First-principles data

## baddeleyite (ZrO₂), Ga on the Zr site, charge +1, spin 1, about C1 symmetry, nucleus: O with 1 Ga at 2.13 Å and 2 Zr at 2.28 to 2.36 Å, with the most spin
DFT-HSE06 results
remark: a lower, rearranged state exists
a_iso(¹⁷O): -23.8 MHz
A_dip(¹⁷O) (A∥ = A_iso + 2A_dip): -64.5 MHz
¹⁷O quadrupolar coupling constant C_Q: -14.4 MHz
η: 0.28
∫(ρ↑ − ρ↓) dV over the atom's Voronoi cell: 0.895 electrons
s-orbital spin population in the atom's PAW sphere: 0.013 electrons

## monoclinic HfO₂, Be on the Hf site, charge -1, spin 1/2, about C1 symmetry, nucleus: O with 3 Hf at 2.11 to 2.24 Å and 1 O at 2.19 Å, with the most spin
PBEsol on HSE06 geometries results
remark: this charge is never the stable one
a_iso(¹⁷O): -20.3 MHz
A_dip(¹⁷O) (A∥ = A_iso + 2A_dip): -81.5 MHz
¹⁷O quadrupolar coupling constant C_Q: -7.83 MHz
∫(ρ↑ − ρ↓) dV over the atom's Voronoi cell: 0.529 electrons

## β-Ga₂O₃, complex of Hf on the Ga site and the O self-interstitial, charge 0, spin 1/2, on the Ga site with 6 O at a mean 2.00 Å, about C1 symmetry, nucleus: O with 2 Ga at 1.86 to 1.92 Å, 1 Hf at 2.05 Å and 1 O at 2.05 Å, 2.05 Å from the atom with the most spin
r²SCAN on HSE06 geometries results
remark: this charge is never the stable one; in a test radical the isotropic part was over 25% off the all-electron value
a_iso(¹⁷O): -60.5 MHz
A_dip(¹⁷O) (A∥ = A_iso + 2A_dip): -47.3 MHz

## α-Al₂O₃, complex of Y on the Al site and Zr on the Al site, charge 0, spin 1/2, about C3 symmetry, nucleus: O with 2 Al at 1.83 to 1.84 Å, 1 Zr at 2.16 Å and 1 Y at 2.28 Å, 2.16 Å from the atom with the most spin, mean of 3 alike
DFT-HSE06 results
a_iso(¹⁷O): -4.23 MHz
A_dip(¹⁷O) (A∥ = A_iso + 2A_dip): -3.84 MHz
¹⁷O quadrupolar coupling constant C_Q: -3.39 MHz
η: 0.49
∫(ρ↑ − ρ↓) dV over the atom's Voronoi cell: 0.043 electrons
site-projected net spin of p character (PAW sphere): 0.010 electrons

## HfZrO4 (Pc), F on O's site next to N on O's site, polar orthorhombic phase, Hf and Zr in alternate (001) planes, charge +1, spin 1/2, on the O site with 1 Hf and 2 Zr at a mean 2.11 Å and the O site with 2 Hf and 1 Zr at a mean 2.11 Å, about C1 symmetry, nucleus: O with 2 Hf at 2.14 to 2.23 Å and 2 Zr at 2.14 to 2.26 Å, 2.79 Å from the atom with the most spin
r²SCAN on HSE06 geometries results
remark: this charge is never the stable one; in a test radical the isotropic part was over 25% off the all-electron value
a_iso(¹⁷O): -11.9 MHz
A_dip(¹⁷O) (A∥ = A_iso + 2A_dip): -4.53 MHz

## HfSiO4 (I41/amd), La on Hf's site next to a vacancy of O, charge 0, spin 1/2, about Cs symmetry, nucleus: O with 1 Si at 1.64 Å and 2 Hf at 2.11 to 2.32 Å, 3.29 Å from the atom with the most spin, mean of 2 alike
r²SCAN on HSE06 geometries results
remark: this charge is never the stable one; in a test radical the isotropic part was over 25% off the all-electron value
a_iso(¹⁷O): -5.69 MHz
A_dip(¹⁷O) (A∥ = A_iso + 2A_dip): -2.12 MHz